Relaxed structures from a DFT study of Ta substituting for Al at the Σ5 (310)[001] symmetric tilt grain boundary in CsCl-type IrAl

They can include metastable forms and reference structures, such as a clean host or a free molecule. Learned potentials proposed many of the starting structures, and made any amorphous part.

A periodic cell (Al77Ir78Ta), relaxed in r2SCAN with the first 24 atoms held:
156
Lattice="8.9808 0 0 0 9.4666 0 0 0 25.6128" pbc="T T T"
Al 1.497 4.186 0
Al 4.49 4.186 0
Al 7.484 4.186 0
Ir 0 9.082 0
Ir 2.994 9.082 0
Ir 5.987 9.082 0
Al 1.497 1.358 1.299
Al 4.49 1.358 1.299
Al 7.484 1.358 1.299
Ir 0 6.044 1.29
Ir 2.994 6.044 1.29
Ir 5.987 6.044 1.29
Al 1.497 7.976 1.957
Al 4.49 7.976 1.957
Al 7.484 7.976 1.957
Al 1.497 7.976 23.656
Al 4.49 7.976 23.656
Al 7.484 7.976 23.656
Al 1.497 1.358 24.313
Al 4.49 1.358 24.313
Al 7.484 1.358 24.313
Ir 0 6.044 24.323
Ir 2.994 6.044 24.323
Ir 5.987 6.044 24.323
Ir 0.003 3.262 2.091
Ir 2.995 3.262 2.091
Ir 5.989 3.26 2.09
Ir 0.001 0.395 3.078
Ir 2.994 0.394 3.079
Ir 5.988 0.395 3.078
Al 1.497 5.178 3.081
Al 4.492 5.178 3.081
Al 7.483 5.178 3.081
Al 1.498 2.36 3.992
Al 4.492 2.361 3.992
Al 7.484 2.361 3.992
Ir 0.001 7.089 4.042
Ir 2.993 7.089 4.043
Ir 5.987 7.09 4.042
Ir 0.001 4.244 4.99
Ir 2.993 4.243 4.99
Ir 5.987 4.243 4.989
Al 1.497 8.957 4.975
Al 4.49 8.957 4.975
Al 7.484 8.957 4.974
Ir 0.001 1.41 5.896
Ir 2.993 1.41 5.896
Ir 5.987 1.409 5.894
Al 1.497 6.157 5.909
Al 4.491 6.158 5.905
Al 7.484 6.158 5.905
Al 1.497 3.306 6.884
Al 4.49 3.305 6.881
Al 7.486 3.305 6.881
Ir 0.002 8.055 6.884
Ir 2.993 8.055 6.884
Ir 5.988 8.055 6.883
Al 1.497 0.508 7.81
Al 4.491 0.507 7.807
Al 7.485 0.507 7.807
Ir 2.998 5.226 7.807
Ir 5.988 5.221 7.801
Ir 8.977 5.226 7.807
Ir 5.988 2.373 8.744
Ir 2.997 2.372 8.751
Ir 8.978 2.372 8.751
Al 1.497 7.106 8.795
Al 4.5 7.11 8.785
Al 7.474 7.11 8.786
Al 1.497 4.284 9.702
Al 4.499 4.292 9.71
Al 7.476 4.291 9.71
Ir 0.001 9.058 9.701
Ir 2.993 9.059 9.701
Ir 5.988 9.065 9.7
Ir 0 6.205 10.706
Ir 2.99 6.206 10.706
Ir 5.985 6.213 10.706
Al 1.498 1.479 10.839
Al 4.507 1.464 10.836
Al 7.47 1.463 10.836
Ir 3 3.412 11.49
Ir 5.988 3.405 11.498
Ir 8.975 3.411 11.491
Al 1.497 8.135 11.518
Al 4.49 8.123 11.501
Al 7.486 8.123 11.501
Ir 3.008 0.435 12.805
Ir 5.992 0.375 12.805
Ir 8.975 0.438 12.806
Al 4.528 5.248 12.808
Al 7.45 5.247 12.807
Ta 1.497 5.26 12.807
Ir 3.002 3.416 14.125
Ir 5.989 3.411 14.118
Ir 8.975 3.415 14.126
Al 1.499 8.138 14.098
Al 4.491 8.126 14.114
Al 7.487 8.126 14.115
Al 1.499 1.482 14.772
Al 4.508 1.467 14.775
Al 7.47 1.466 14.776
Ir 0.004 6.21 14.909
Ir 2.992 6.21 14.909
Ir 5.989 6.218 14.91
Al 1.499 4.288 15.914
Al 4.5 4.296 15.906
Al 7.477 4.296 15.906
Ir 0.003 9.063 15.914
Ir 2.994 9.063 15.914
Ir 5.989 9.07 15.915
Al 1.498 7.108 16.819
Al 4.501 7.113 16.828
Al 7.476 7.113 16.829
Ir 2.998 2.375 16.864
Ir 5.988 2.377 16.87
Ir 8.979 2.375 16.864
Al 1.498 0.511 17.804
Al 4.491 0.51 17.807
Al 7.486 0.51 17.807
Ir 2.999 5.229 17.807
Ir 5.989 5.224 17.814
Ir 8.979 5.229 17.808
Al 1.498 3.308 18.729
Al 4.49 3.307 18.733
Al 7.486 3.307 18.733
Ir 0.002 8.057 18.73
Ir 2.993 8.057 18.73
Ir 5.988 8.057 18.731
Ir 0.001 1.411 19.718
Ir 2.994 1.411 19.718
Ir 5.988 1.411 19.719
Al 1.498 6.158 19.705
Al 4.491 6.159 19.709
Al 7.485 6.159 19.709
Ir 0.001 4.244 20.623
Ir 2.993 4.244 20.623
Ir 5.987 4.244 20.625
Al 1.497 8.958 20.638
Al 4.49 8.958 20.638
Al 7.485 8.958 20.638
Al 1.497 2.362 21.621
Al 4.491 2.362 21.622
Al 7.484 2.362 21.621
Ir 0.001 7.09 21.571
Ir 2.993 7.09 21.571
Ir 5.987 7.09 21.572
Ir 0 0.394 22.534
Ir 2.993 0.394 22.534
Ir 5.987 0.394 22.535
Al 1.497 5.179 22.532
Al 4.492 5.178 22.532
Al 7.483 5.178 22.532
Ir 0.001 3.261 23.522
Ir 2.992 3.261 23.522
Ir 5.987 3.26 23.523

A periodic cell (Al77Ir78Ta), relaxed in r2SCAN with the first 24 atoms held:
156
Lattice="8.9808 0 0 0 9.4666 0 0 0 25.6128" pbc="T T T"
Al 1.497 4.186 0
Al 4.49 4.186 0
Al 7.484 4.186 0
Ir 0 9.082 0
Ir 2.994 9.082 0
Ir 5.987 9.082 0
Al 1.497 1.358 1.299
Al 4.49 1.358 1.299
Al 7.484 1.358 1.299
Ir 0 6.044 1.29
Ir 2.994 6.044 1.29
Ir 5.987 6.044 1.29
Al 1.497 7.976 1.957
Al 4.49 7.976 1.957
Al 7.484 7.976 1.957
Al 1.497 7.976 23.656
Al 4.49 7.976 23.656
Al 7.484 7.976 23.656
Al 1.497 1.358 24.313
Al 4.49 1.358 24.313
Al 7.484 1.358 24.313
Ir 0 6.044 24.323
Ir 2.994 6.044 24.323
Ir 5.987 6.044 24.323
Ir 0.003 3.261 2.087
Ir 2.994 3.261 2.087
Ir 5.989 3.26 2.085
Ir 0.001 0.396 3.077
Ir 2.993 0.396 3.078
Ir 5.987 0.394 3.075
Al 1.497 5.178 3.077
Al 4.49 5.177 3.077
Al 7.485 5.177 3.077
Al 1.497 2.361 3.989
Al 4.491 2.361 3.986
Al 7.485 2.361 3.986
Ir 0.001 7.087 4.031
Ir 2.993 7.087 4.032
Ir 5.987 7.088 4.033
Ir 0.001 4.242 4.985
Ir 2.993 4.242 4.985
Ir 5.987 4.243 4.981
Al 1.497 8.953 4.972
Al 4.489 8.952 4.97
Al 7.485 8.952 4.969
Ir 2.995 1.413 5.895
Ir 5.987 1.409 5.886
Ir 8.979 1.413 5.894
Al 1.497 6.156 5.902
Al 4.489 6.157 5.898
Al 7.485 6.157 5.897
Al 1.497 3.308 6.884
Al 4.498 3.311 6.871
Al 7.477 3.311 6.872
Ir 2.997 8.041 6.864
Ir 5.988 8.046 6.867
Ir 8.978 8.04 6.863
Al 1.497 0.501 7.791
Al 4.495 0.504 7.794
Al 7.481 0.504 7.794
Ir 2.996 5.218 7.804
Ir 5.987 5.226 7.798
Ir 8.979 5.218 7.803
Ir 5.987 2.382 8.744
Ir 3.003 2.382 8.758
Ir 8.973 2.382 8.758
Al 1.497 7.106 8.789
Al 4.498 7.1 8.793
Al 7.476 7.1 8.793
Al 1.496 4.329 9.72
Al 4.509 4.314 9.713
Al 7.466 4.314 9.713
Ir 3 9.054 9.662
Ir 5.987 9.065 9.675
Ir 8.975 9.054 9.661
Ir 3 6.235 10.722
Ir 5.985 6.236 10.736
Ir 8.971 6.237 10.722
Ta 1.497 1.503 10.892
Al 4.519 1.471 10.87
Al 7.457 1.472 10.87
Ir 5.987 3.432 11.519
Ir 3.017 3.461 11.533
Ir 8.958 3.462 11.533
Al 1.497 8.129 11.517
Al 4.492 8.178 11.516
Al 7.483 8.178 11.516
Al 1.499 5.31 12.825
Al 4.516 5.323 12.84
Al 7.462 5.323 12.84
Ir 5.991 0.437 12.914
Ir 0.024 0.469 12.93
Ir 2.978 0.47 12.93
Ir 3 3.442 14.115
Ir 5.989 3.433 14.116
Ir 8.978 3.442 14.114
Al 1.499 8.14 14.14
Al 4.494 8.129 14.134
Al 7.484 8.129 14.134
Al 1.499 1.512 14.841
Al 4.496 1.511 14.83
Al 7.482 1.511 14.83
Ir 0.001 6.222 14.919
Ir 2.995 6.223 14.919
Ir 5.989 6.222 14.924
Al 1.498 4.305 15.906
Al 4.494 4.304 15.909
Al 7.484 4.303 15.909
Ir 3 9.069 15.943
Ir 5.989 9.073 15.938
Ir 8.978 9.069 15.943
Al 1.498 7.113 16.829
Al 4.489 7.112 16.831
Al 7.487 7.112 16.831
Ir 0.002 2.389 16.883
Ir 2.995 2.389 16.883
Ir 5.989 2.389 16.886
Al 1.498 0.513 17.82
Al 4.492 0.515 17.821
Al 7.486 0.515 17.821
Ir 0.002 5.229 17.82
Ir 2.994 5.229 17.82
Ir 5.989 5.231 17.82
Al 1.498 3.318 18.746
Al 4.491 3.318 18.746
Al 7.485 3.318 18.746
Ir 0.001 8.06 18.739
Ir 2.994 8.06 18.739
Ir 5.988 8.062 18.735
Ir 0.001 1.417 19.729
Ir 2.994 1.417 19.728
Ir 5.988 1.416 19.73
Al 1.498 6.164 19.713
Al 4.491 6.163 19.712
Al 7.485 6.163 19.712
Ir 0 4.248 20.634
Ir 2.994 4.248 20.634
Ir 5.987 4.249 20.633
Al 1.497 8.96 20.643
Al 4.491 8.96 20.643
Al 7.484 8.96 20.643
Al 1.497 2.365 21.628
Al 4.491 2.365 21.629
Al 7.484 2.365 21.629
Ir 0 7.093 21.576
Ir 2.994 7.093 21.576
Ir 5.987 7.093 21.574
Ir 0 0.396 22.539
Ir 2.994 0.395 22.538
Ir 5.987 0.395 22.539
Al 1.497 5.181 22.537
Al 4.491 5.18 22.536
Al 7.484 5.18 22.536
Ir 0.001 3.262 23.528
Ir 2.994 3.262 23.528
Ir 5.987 3.261 23.528

A periodic cell (Al77Ir78Ta), relaxed in r2SCAN with the first 24 atoms held:
156
Lattice="8.9808 0 0 0 9.4666 0 0 0 25.6128" pbc="T T T"
Al 1.497 4.186 0
Al 4.49 4.186 0
Al 7.484 4.186 0
Ir 0 9.082 0
Ir 2.994 9.082 0
Ir 5.987 9.082 0
Al 1.497 1.358 1.299
Al 4.49 1.358 1.299
Al 7.484 1.358 1.299
Ir 0 6.044 1.29
Ir 2.994 6.044 1.29
Ir 5.987 6.044 1.29
Al 1.497 7.976 1.957
Al 4.49 7.976 1.957
Al 7.484 7.976 1.957
Al 1.497 7.976 23.656
Al 4.49 7.976 23.656
Al 7.484 7.976 23.656
Al 1.497 1.358 24.313
Al 4.49 1.358 24.313
Al 7.484 1.358 24.313
Ir 0 6.044 24.323
Ir 2.994 6.044 24.323
Ir 5.987 6.044 24.323
Ir 0.003 3.26 2.089
Ir 2.995 3.26 2.089
Ir 5.989 3.258 2.089
Ir 0.001 0.393 3.08
Ir 2.993 0.393 3.08
Ir 5.987 0.393 3.075
Al 1.497 5.173 3.077
Al 4.491 5.174 3.076
Al 7.484 5.174 3.075
Al 1.497 2.357 3.991
Al 4.489 2.356 3.988
Al 7.486 2.356 3.987
Ir 0.001 7.085 4.034
Ir 2.992 7.085 4.034
Ir 5.987 7.085 4.03
Ir 2.995 4.238 4.986
Ir 5.987 4.237 4.984
Ir 8.98 4.238 4.987
Al 4.49 8.95 4.969
Al 7.484 8.95 4.969
Al 1.497 8.951 4.974
Ir 2.994 1.405 5.901
Ir 5.987 1.405 5.887
Ir 8.98 1.405 5.902
Al 1.497 6.151 5.899
Al 4.497 6.155 5.889
Al 7.477 6.155 5.889
Al 1.497 3.3 6.879
Al 4.495 3.301 6.88
Al 7.479 3.301 6.88
Ir -0.001 8.037 6.873
Ir 2.994 8.037 6.873
Ir 5.987 8.037 6.865
Al 1.497 0.493 7.804
Al 4.498 0.484 7.788
Al 7.476 0.484 7.788
Ir 3.007 5.226 7.798
Ir 5.987 5.223 7.803
Ir 8.966 5.227 7.799
Ir 5.987 2.365 8.744
Ir 3.007 2.363 8.76
Ir 8.967 2.363 8.76
Al 1.497 7.125 8.808
Al 4.493 7.107 8.807
Al 7.478 7.108 8.806
Al 4.519 4.308 9.726
Al 7.454 4.308 9.726
Ir 2.999 9.067 9.689
Ir 5.987 9.062 9.668
Ir 8.974 9.068 9.689
Ta 1.496 4.288 9.82
Ir 5.984 6.245 10.744
Ir 3.01 6.255 10.78
Ir 8.958 6.255 10.776
Al 1.498 1.447 10.897
Al 4.524 1.445 10.852
Al 7.45 1.444 10.852
Ir 5.987 3.409 11.516
Al 1.496 8.193 11.529
Al 4.518 8.206 11.532
Al 7.457 8.205 11.532
Ir 3.066 3.367 11.563
Ir 8.907 3.367 11.563
Al 4.511 5.293 12.847
Al 7.468 5.293 12.846
Ir 0.001 0.448 12.917
Ir 3 0.449 12.918
Ir 5.991 0.452 12.934
Al 1.499 5.291 12.862
Ir 0.014 3.439 14.134
Ir 2.985 3.439 14.134
Ir 5.99 3.431 14.12
Al 1.5 8.136 14.134
Al 4.493 8.131 14.133
Al 7.486 8.131 14.133
Al 1.499 1.506 14.828
Al 4.492 1.513 14.827
Al 7.488 1.513 14.827
Ir 0.003 6.228 14.924
Ir 2.995 6.228 14.924
Ir 5.99 6.225 14.92
Al 1.499 4.317 15.931
Al 4.495 4.307 15.911
Al 7.484 4.307 15.911
Ir 0.002 9.078 15.932
Ir 2.997 9.078 15.932
Ir 5.989 9.077 15.934
Al 1.499 7.116 16.829
Al 4.493 7.115 16.828
Al 7.485 7.115 16.828
Ir 0.004 2.393 16.888
Ir 2.994 2.393 16.888
Ir 5.989 2.392 16.885
Al 1.499 0.52 17.819
Al 4.492 0.52 17.818
Al 7.486 0.52 17.818
Ir 0 5.234 17.825
Ir 2.998 5.234 17.825
Ir 5.989 5.234 17.821
Al 4.492 3.32 18.747
Al 7.485 3.32 18.747
Ir 0.001 8.066 18.733
Ir 2.995 8.065 18.733
Ir 5.989 8.065 18.733
Al 1.498 3.32 18.75
Ir 0.001 1.417 19.73
Ir 2.995 1.417 19.73
Ir 5.988 1.418 19.729
Al 1.498 6.166 19.713
Al 4.493 6.167 19.713
Al 7.484 6.166 19.713
Ir 0 4.25 20.636
Ir 2.994 4.25 20.636
Ir 5.988 4.25 20.634
Al 1.498 8.962 20.642
Al 4.492 8.962 20.642
Al 7.484 8.962 20.642
Al 1.498 2.366 21.629
Al 4.492 2.366 21.629
Al 7.484 2.366 21.629
Ir 0.001 7.095 21.574
Ir 2.994 7.094 21.574
Ir 5.988 7.095 21.574
Ir 0 0.395 22.539
Ir 2.994 0.395 22.539
Ir 5.987 0.396 22.538
Al 1.497 5.181 22.537
Al 4.492 5.181 22.536
Al 7.484 5.181 22.536
Ir 0 3.262 23.529
Ir 2.994 3.262 23.529
Ir 5.987 3.262 23.528

A periodic cell (Al77Ir78Ta), relaxed in r2SCAN with the first 24 atoms held:
156
Lattice="8.9808 0 0 0 9.4666 0 0 0 25.6128" pbc="T T T"
Al 1.497 4.186 0
Al 4.49 4.186 0
Al 7.484 4.186 0
Ir 0 9.082 0
Ir 2.994 9.082 0
Ir 5.987 9.082 0
Al 1.497 1.358 1.299
Al 4.49 1.358 1.299
Al 7.484 1.358 1.299
Ir 0 6.044 1.29
Ir 2.994 6.044 1.29
Ir 5.987 6.044 1.29
Al 1.497 7.976 1.957
Al 4.49 7.976 1.957
Al 7.484 7.976 1.957
Al 1.497 7.976 23.656
Al 4.49 7.976 23.656
Al 7.484 7.976 23.656
Al 1.497 1.358 24.313
Al 4.49 1.358 24.313
Al 7.484 1.358 24.313
Ir 0 6.044 24.323
Ir 2.994 6.044 24.323
Ir 5.987 6.044 24.323
Ir 0.003 3.258 2.091
Ir 2.994 3.258 2.091
Ir 5.989 3.257 2.086
Ir 0.001 0.388 3.074
Ir 2.993 0.388 3.074
Ir 5.987 0.387 3.072
Al 1.497 5.172 3.078
Al 4.491 5.171 3.078
Al 7.484 5.171 3.078
Al 1.497 2.352 3.988
Al 4.492 2.353 3.986
Al 7.484 2.353 3.986
Ir 0 7.077 4.035
Ir 2.994 7.077 4.035
Ir 5.987 7.077 4.034
Ir 0.001 4.229 4.989
Ir 2.993 4.23 4.989
Ir 5.987 4.229 4.984
Al 1.497 8.939 4.968
Al 4.49 8.94 4.966
Al 7.484 8.94 4.966
Ir 0 1.395 5.885
Ir 2.993 1.395 5.885
Ir 5.987 1.394 5.883
Al 1.496 6.137 5.905
Al 4.489 6.138 5.902
Al 7.485 6.138 5.902
Al 1.497 3.287 6.885
Al 4.491 3.286 6.88
Al 7.483 3.285 6.88
Ir 2.996 8.029 6.866
Ir 5.987 8.027 6.862
Ir 8.978 8.029 6.865
Al 1.497 0.485 7.785
Al 4.496 0.487 7.785
Al 7.478 0.487 7.784
Ir 3 5.194 7.811
Ir 5.987 5.199 7.8
Ir 8.974 5.194 7.811
Ir 2.996 2.343 8.746
Ir 5.987 2.35 8.744
Ir 8.979 2.343 8.746
Al 1.496 7.068 8.77
Al 4.499 7.086 8.787
Al 7.474 7.086 8.787
Al 1.496 4.259 9.719
Al 4.507 4.255 9.713
Al 7.466 4.255 9.712
Ir 0.017 9.029 9.666
Ir 2.976 9.03 9.668
Ir 5.987 9.046 9.667
Ir 3.006 6.188 10.706
Ir 5.985 6.21 10.72
Ir 8.964 6.189 10.706
Al 1.496 1.481 10.836
Al 4.495 1.455 10.845
Al 7.481 1.454 10.846
Ir 3.004 3.399 11.512
Ir 5.987 3.395 11.516
Ir 8.97 3.401 11.511
Al 4.51 8.171 11.508
Al 7.463 8.173 11.508
Ta 1.494 8.083 11.658
Al 1.5 5.236 12.815
Al 4.505 5.275 12.807
Al 7.473 5.273 12.808
Ir 0.002 0.505 12.916
Ir 2.997 0.502 12.91
Ir 5.99 0.498 12.914
Ir 5.989 3.447 14.11
Ir 3.003 3.452 14.113
Ir 8.976 3.452 14.113
Al 4.491 8.175 14.118
Al 7.49 8.175 14.117
Al 1.501 8.191 14.253
Al 1.5 1.544 14.823
Al 4.5 1.535 14.837
Al 7.478 1.536 14.838
Ir 0.001 6.252 14.906
Ir 3 6.25 14.909
Ir 5.99 6.252 14.884
Al 1.499 4.328 15.895
Al 4.497 4.335 15.897
Al 7.482 4.335 15.897
Ir 5.99 9.092 15.934
Ir 3.013 9.108 15.958
Ir 8.967 9.109 15.957
Al 1.499 7.132 16.834
Al 4.499 7.128 16.816
Al 7.48 7.128 16.815
Ir 0.001 2.414 16.885
Ir 2.997 2.414 16.884
Ir 5.989 2.415 16.884
Al 1.499 0.542 17.827
Al 4.502 0.541 17.83
Al 7.476 0.541 17.83
Ir 0.003 5.252 17.81
Ir 2.995 5.251 17.811
Ir 5.989 5.251 17.814
Al 1.498 3.338 18.743
Al 4.492 3.338 18.744
Al 7.486 3.338 18.744
Ir 0 8.079 18.735
Ir 2.997 8.079 18.735
Ir 5.989 8.078 18.733
Ir 0.001 1.433 19.731
Ir 2.995 1.433 19.731
Ir 5.989 1.434 19.733
Al 1.498 6.179 19.708
Al 4.492 6.178 19.708
Al 7.485 6.179 19.708
Ir 0.001 4.263 20.63
Ir 2.994 4.263 20.631
Ir 5.988 4.262 20.632
Al 1.498 8.971 20.64
Al 4.492 8.971 20.642
Al 7.484 8.971 20.642
Al 1.498 2.376 21.63
Al 4.491 2.376 21.631
Al 7.485 2.376 21.631
Ir 0.001 7.103 21.573
Ir 2.994 7.102 21.574
Ir 5.988 7.102 21.573
Ir 0 0.401 22.538
Ir 2.994 0.401 22.538
Ir 5.987 0.401 22.539
Al 1.497 5.187 22.534
Al 4.491 5.187 22.534
Al 7.485 5.187 22.534
Ir 0.001 3.265 23.529
Ir 2.994 3.265 23.529
Ir 5.988 3.265 23.528

A slab (Al77Ir78Ta), relaxed in r2SCAN with the first 24 atoms held:
156
Lattice="8.9808 0 0 0 9.4666 0 0 0 38.58" pbc="T T F"
Al 1.499 7.913 16.852
Al 4.492 7.913 16.852
Al 7.486 7.913 16.852
Al 1.499 1.309 17.515
Al 4.492 1.309 17.515
Al 7.486 1.309 17.515
Ir 0.002 5.98 17.542
Ir 2.995 5.98 17.542
Ir 5.989 5.98 17.542
Al 1.499 4.112 18.808
Al 4.492 4.112 18.808
Al 7.486 4.112 18.808
Ir 0.002 9.014 18.815
Ir 2.995 9.014 18.815
Ir 5.989 9.014 18.815
Al 1.499 1.297 20.113
Al 4.492 1.297 20.113
Al 7.486 1.297 20.113
Ir 0.002 5.979 20.097
Ir 2.995 5.979 20.097
Ir 5.989 5.979 20.097
Al 1.499 7.908 20.777
Al 4.492 7.908 20.777
Al 7.486 7.908 20.777
Al 1.501 5.066 6.49
Al 4.495 5.067 6.49
Al 7.488 5.067 6.49
Ir 0.005 3.242 7.345
Ir 2.999 3.242 7.345
Ir 5.993 3.242 7.345
Al 1.5 1.298 8.037
Al 4.494 1.298 8.037
Al 7.487 1.298 8.037
Ir 0.003 6.148 8.191
Ir 2.997 6.148 8.191
Ir 5.99 6.148 8.191
Al 1.5 4.262 9.109
Al 4.494 4.262 9.109
Al 7.487 4.262 9.109
Ir 0.001 8.996 9.114
Ir 2.995 8.996 9.114
Ir 5.989 8.996 9.114
Al 1.5 7.114 9.977
Al 4.493 7.114 9.977
Al 7.487 7.114 9.977
Ir 0.003 2.337 10.098
Ir 2.997 2.337 10.098
Ir 5.991 2.337 10.098
Al 1.499 0.415 10.931
Al 4.493 0.415 10.931
Al 7.487 0.415 10.931
Ir 0.003 5.188 11.027
Ir 2.997 5.188 11.027
Ir 5.99 5.188 11.027
Al 1.5 3.264 11.929
Al 4.493 3.264 11.929
Al 7.487 3.264 11.929
Ir 0.003 7.991 11.965
Ir 2.996 7.991 11.965
Ir 5.99 7.991 11.965
Ir 0.002 1.347 12.907
Ir 2.996 1.347 12.907
Ir 5.99 1.347 12.907
Al 1.499 6.108 12.904
Al 4.493 6.108 12.904
Al 7.487 6.108 12.904
Ir 0.002 4.191 13.833
Ir 2.996 4.191 13.833
Ir 5.99 4.191 13.834
Al 1.499 8.907 13.83
Al 4.493 8.907 13.83
Al 7.486 8.907 13.831
Al 1.499 2.3 14.8
Al 4.493 2.3 14.801
Al 7.486 2.3 14.801
Ir 0.002 7.036 14.795
Ir 2.996 7.036 14.795
Ir 5.989 7.036 14.796
Ir 0.002 0.339 15.743
Ir 2.996 0.339 15.743
Ir 5.989 0.339 15.743
Al 1.499 5.124 15.733
Al 4.492 5.124 15.734
Al 7.486 5.124 15.734
Ir 0.003 3.208 16.715
Ir 2.996 3.208 16.715
Ir 5.99 3.208 16.716
Ir 0.003 3.201 20.903
Ir 2.996 3.202 20.903
Ir 5.989 3.202 20.902
Ir 0.002 0.329 21.89
Ir 2.995 0.329 21.891
Ir 5.989 0.33 21.891
Al 1.499 5.12 21.895
Al 4.491 5.121 21.894
Al 7.487 5.12 21.894
Al 1.499 2.293 22.811
Al 4.492 2.294 22.809
Al 7.487 2.294 22.808
Ir 0.003 7.028 22.857
Ir 2.995 7.028 22.857
Ir 5.989 7.029 22.855
Ir 0.003 4.184 23.789
Ir 2.996 4.183 23.789
Ir 5.989 4.184 23.785
Al 1.499 8.89 23.81
Al 4.491 8.889 23.807
Al 7.488 8.889 23.807
Ir 0.001 1.345 24.713
Ir 2.998 1.344 24.714
Ir 5.99 1.344 24.711
Al 1.499 6.098 24.74
Al 4.492 6.098 24.736
Al 7.487 6.098 24.736
Al 1.5 3.263 25.675
Al 4.503 3.267 25.669
Al 7.477 3.267 25.669
Ir 0.001 7.983 25.714
Ir 2.998 7.983 25.714
Ir 5.989 7.983 25.706
Ir 0.002 5.146 26.614
Ir 2.998 5.146 26.615
Ir 5.99 5.15 26.61
Al 1.5 0.422 26.657
Al 4.5 0.424 26.658
Al 7.48 0.424 26.658
Ir 3.009 2.358 27.536
Ir 5.99 2.352 27.544
Ir 8.972 2.358 27.535
Al 1.5 7.04 27.662
Al 4.506 7.029 27.665
Al 7.474 7.029 27.664
Ir 3.012 8.962 28.517
Ir 5.991 8.967 28.509
Ir 8.969 8.962 28.517
Al 1.499 4.304 28.62
Al 4.493 4.293 28.607
Al 7.488 4.293 28.607
Al 4.515 1.427 29.497
Al 7.466 1.427 29.497
Ir 0.003 6.18 29.485
Ir 2.997 6.179 29.486
Ir 5.99 6.167 29.491
Ta 1.5 1.452 29.581
Ir 5.99 3.318 30.395
Ir 3.022 3.365 30.471
Ir 8.958 3.363 30.471
Al 1.501 7.927 30.604
Al 4.502 7.913 30.591
Al 7.479 7.913 30.592
Ir 3.029 0.42 31.345
Ir 5.991 0.404 31.276
Ir 8.952 0.418 31.345
Al 4.551 2.256 32.148
Al 7.43 2.255 32.148
Al 1.499 2.291 32.237
